* adsorbate-free Rh(111), surface Rh atom (bonded to 9 Rh, and to S of the adsorbate; 0.1 Å above the adsorbate-free surface's top heavy atom; one of 2 alike) beside intact adsorbed SF4, 1.01 nm⁻² coverage: r2SCAN+rVV10 shortest Rh–Rh bond length 2.67 Å, longest Rh-Rh bond distance 2.74 Å, distance from surface Rh to the bonded S atom of the adsorbate 2.32 Å